{"compound": "Ge(100)-2×1 with each dimer capped by one OH and one H and all OH aligned along one side of the row", "system": "etch step (*Ge)2(*GeH)Ge(OH) + HBr(g) → (*Ge)2GeBr(OH) + *GeH2 (HBr breaking the Ge-Ge dimer bond), at the Ge coordinated before reaction to one O (1.80 Å) and three Ge (2.44, 2.45, 2.51 Å), the 2.51 Å bond breaking, 1.28 nm² cell", "method": "r2SCAN+rVV10", "length of the new Ge-Br bond in the product [Å]": 2.36, "length of the new Ge-H bond in the product [Å]": 1.52}